Calculated properties

Formula & Space group & Case & Functional & Remark & E$_{form}$ [eV] \\
\hline
CrNbC2 & R-3m & neutral C vacancy, 28-atom cell, from the pure elements & PBEsol & doubtful: it includes the strain energy of another functional's geometry & -0.44 \\
InN$_{5}$Sc$_{4}$ & #12 & neutral Sc vacancy defect (Vac$_\text{Sc}$) (site 2 of 2), 30 atoms per supercell, pure elements as reference & PBE & doubtful: it includes the strain energy of another functional's geometry & 9.13 \\
AuCu$_{4}$Y & #216 & neutral Y antisite on the Cu site (Y$_\text{Cu}$), 24 atoms per supercell, pure elements as reference & PBE & - & 1.27 \\
HfTiC2 & R-3m & neutral Hf-on-Ti antisite, 28-atom cell, from the pure elements & PBEsol & doubtful: it includes the strain energy of another functional's geometry & -0.32 \\
AlBNP & P-6m2 & neutral B-on-Al antisite, 48-atom cell, from the pure elements & PET-OMat-S+D3(BJ) (machine-learned potential) & - & 1.17 \\
ZnO & F-43m & neutral Zn interstitial, 32-atom cell, O-rich & PW91 & doubtful: it includes the strain energy of another functional's geometry & 6.15 \\
O$_{8}$Si$_{2}$TaY & #119 & neutral Ta antisite on the Si site (Ta$_\text{Si}$) (site 2 of 2), 36 atoms per supercell, pure elements as reference & r²SCAN & - & 2.74 \\
MoS$_{8}$W$_{3}$ & #25 & neutral S vacancy defect (Vac$_\text{S}$) (site 3 of 4), 24 atoms per supercell, pure elements as reference & LDA & doubtful: it includes the strain energy of another functional's geometry & 3.96 \\
Al$_{2}$As$_{2}$InP & #156 & neutral In antisite on the P site (In$_\text{P}$), 54 atoms per supercell, pure elements as reference & LDA & doubtful: it includes the strain energy of another functional's geometry & 2.70 \\
In2Al3As5 & Cm & neutral As vacancy (next to 4 Al), 30-atom cell, from the pure elements & PBE & doubtful: it includes the strain energy of another functional's geometry & 3.79 \\
cubic Laves phase Zn$_{2}$Zr & - & neutral Zn antisite on the Zr site (Zn$_\text{Zr}$), 24-atom simulation cell, Zn-rich chemical potentials & PET-MAD-S 1.6 (machine-learned potential) & - & -0.45 \\
HfO$_{4}$Zr & #7 & neutral O vacancy defect (Vac$_\text{O}$) (site 4 of 4), 24 atoms per supercell, pure elements as reference & PBEsol & - & 6.18 \\